Computed values

V5Cr (Cmmm) was studied in r2SCAN, where its width of the hyperbolic range of photon energy equals 0.00 eV, its chroma C* equals 1, its lightness L* equals 78, its redness a* equals -1, its yellowness b* equals 1 and its least plasma energy over polarisations equals 5.87 eV.
TbFeB (P4/nmm) was studied in r2SCAN, where its width of the hyperbolic range of photon energy equals 0.00 eV, its chroma C* equals 6, its lightness L* equals 73, its redness a* equals 5, its yellowness b* equals 3 and its least plasma energy over polarisations equals 3.00 eV.
ZnInGeAs3 (Cm) was studied in r2SCAN+rVV10, where its width of the hyperbolic range of photon energy equals 0.00 eV, its chroma C* equals 1, its lightness L* equals 68, its redness a* equals 0.00, its yellowness b* equals 1 and its share of sunlight that a flat surface absorbs equals 63 %.
Sc4TeS2 (Cmcm) was studied in r2SCAN+rVV10, where its width of the hyperbolic range of photon energy equals 0.00 eV, its chroma C* equals 11, its lightness L* equals 77, its redness a* equals -1, its yellowness b* equals 11 and its least plasma energy over polarisations equals 1.84 eV.
ZrTiC (C2/m) was studied in r2SCAN, where its width of the hyperbolic range of photon energy equals 0.00 eV, its chroma C* equals 6, its lightness L* equals 71, its redness a* equals 2, its yellowness b* equals 5 and its least plasma energy over polarisations equals 2.51 eV.
Within r2SCAN, Pd5Al3 (Pbam) is found to have a width of the hyperbolic range of photon energy of 0.00 eV, a chroma C* of 6, a lightness L* of 81, a redness a* of 1, a yellowness b* of 6 and a least plasma energy over polarisations of 3.51 eV.
NbGe2 (P6222) was studied in r2SCAN, where its width of the hyperbolic range of photon energy equals 0.00 eV, its chroma C* equals 1, its lightness L* equals 80.5, its redness a* equals 1, its yellowness b* equals 1 and its least plasma energy over polarisations equals 3.25 eV.
Within r2SCAN, Ca5Si7 (Cmcm) is found to have a width of the hyperbolic range of photon energy of 0.00 eV, a chroma C* of 14, a lightness L* of 59, a redness a* of 8, a yellowness b* of -11 and a least plasma energy over polarisations of 1.76 eV.
Sc5SbTe4 (R-3m) was studied in r2SCAN, where its width of the hyperbolic range of photon energy equals 0.00 eV, its chroma C* equals 10, its lightness L* equals 59, its redness a* equals 9, its yellowness b* equals -3 and its least plasma energy over polarisations equals 2.80 eV.
Sc2OsPb (Fm-3m) was studied in r2SCAN, where its width of the hyperbolic range of photon energy equals 0.00 eV, its chroma C* equals 5, its lightness L* equals 75, its redness a* equals -3, its yellowness b* equals -4 and its least plasma energy over polarisations equals 3.87 eV.
Within r2SCAN, Ta5W2 (I4/mmm) is found to have a width of the hyperbolic range of photon energy of 0.00 eV, a chroma C* of 1, a lightness L* of 75, a redness a* of 0.00, a yellowness b* of 0.0 and a least plasma energy over polarisations of 6.28 eV.
Sc3IrZn2 (P-3m1) was studied in r2SCAN, where its width of the hyperbolic range of photon energy equals 0.00 eV, its chroma C* equals 12, its lightness L* equals 75, its redness a* equals 2, its yellowness b* equals 11 and its least plasma energy over polarisations equals 2.92 eV.